With rev-vdW-DF2, we obtain for trigonal Mo2SSe2Te (No. 156) (P3m1 ordered phase, 23% dissimilar pairs) an energy relative to the P3m1 ordering with 8% unlike pairs of -2.042 meV atom⁻¹.
Calculations on trigonal Nb2SSe2Te (No. 156) (P3m1 ordered phase, 31% dissimilar pairs) with DFT-LDA (remark: doubtful: it includes the strain energy of another functional's geometry) yield an energy relative to the P3m1 ordering with 8% unlike pairs of 1.151 meV atom⁻¹.